Compound & Symmetry & Theory & Remark & Energy of formation [eV/atom] & expt. \\
\hline
orthorhombic TaPd$_{2}$ & Cmcm, #63 & SevenNet-0 (machine-learned potential) & - & -0.43 & - \\
cubic NbCoCu$_{4}$ & F$\bar{4}$3m, #216 & HSE06 & - & 0.30 & - \\
orthorhombic CaLaSi$_{2}$ & Cmcm, #63 & PBEsol & - & -0.68 & - \\
rhombohedral NiCd$_{2}$Zn$_{3}$O$_{6}$ & R3, #146 & LDA & doubtful: it includes the strain energy of another functional's geometry & -1.31 & - \\
Heusler LiIrGa$_{2}$ & - & PBEsol & - & -0.50 & - \\
rhombohedral In$_{2}$Al$_{2}$PSb$_{3}$ & R3m, #160 & optB86b-vdW & doubtful: it includes the strain energy of another functional's geometry & -0.12 & - \\
monoclinic Ca$_{3}$PBrI$_{2}$ & Pm, #6 & r2SCAN & - & -1.78 & - \\
orthorhombic KCd$_{2}$InSe$_{2}$S$_{2}$ & Fmm2, #42 & r2SCAN & - & -0.89 & - \\
In3GaAsSb3 & R3m & PET-MAD-S 1.6 (machine-learned potential) & - & -0.25 & - \\
monoclinic LiSeS$_{7}$ & Cm, #8 & HSE06+D3(BJ) & - & -0.17 & - \\
orthorhombic ScTaN$_{2}$O & Ima2, #46 & optB86b-vdW & doubtful: it includes the strain energy of another functional's geometry & -2.03 & - \\
InGaAl2N4 & P-42m & PBEsol & - & -0.85 & - \\
cubic MgZrNi$_{2}$ & Fm$\bar{3}$m, #225 & SCAN & - & -0.38 & - \\
trigonal K$_{3}$Lu$_{3}$SeS$_{5}$ & P31m, #157 & PET-MAD-S 1.6 (machine-learned potential) & - & -2.11 & - \\
orthorhombic ZrRuAuZn & Pmmm, #47 & r2SCAN+rVV10 & - & -0.40 & - \\
monoclinic Ca$_{2}$Pd$_{2}$Ru$_{2}$SiGe$_{3}$ & C2, #5 & r2SCAN & - & -0.70 & - \\
La3Y3MgIn2Al3 & Imm2 & HSE06 & - & -0.47 & - \\
orthorhombic CsNbS$_{3}$ & Amm2, #38 & optB88-vdW & doubtful: it includes the strain energy of another functional's geometry & -1.27 & - \\
monoclinic MoGeO$_{2}$ & C2/m, #12 & HSE06 & doubtful: it includes the strain energy of another functional's geometry & -1.08 & - \\
trigonal MgZn$_{5}$Se$_{4}$Te$_{2}$ & P3m1, #156 & PET-OMat-S (machine-learned potential) & - & -0.69 & - \\
hexagonal TaAl$_{3}$ & P6$_{3}$/mmc, #194 & r2SCAN & - & -0.17 & TaAl3 (I4/mmm): formation enthalpy -26.1 kcal/mol (298 K) \\
trigonal Sn$_{3}$Ge$_{8}$Si & P3m1, #156 & PBEsol & - & 0.07 & - \\
rhombohedral RbTaO$_{3}$ & R$\bar{3}$, #148 & HSE06 & - & -2.69 & - \\
NbPdCu4 & F-43m & PBEsol & - & -0.11 & - \\
orthorhombic FrAuS & Cmcm, #63 & PBEsol+SOC & doubtful: it includes the strain energy of another functional's geometry & -0.69 & - \\
KVCl6 & R-3 & PET-OMAD-S (machine-learned potential) & - & -1.28 & - \\
trigonal KNaTiF$_{6}$ & P312, #149 & PBEsol & - & -3.25 & - \\
orthorhombic PtCuPTe$_{2}$ & Cmc2$_{1}$, #36 & HSE06 & - & -0.34 & - \\
Ni2AgGe & P4/mmm & PBEsol & - & -0.02 & - \\
Nb3CuN & Pm-3m & r2SCAN & - & -0.41 & - \\
cubic La$_{6}$Al$_{2}$NO & Fm$\bar{3}$m, #225 & HSE06 & doubtful: it includes the strain energy of another functional's geometry & -1.17 & - \\
LiGaSeS & I212121 & AM05 & - & -0.93 & - \\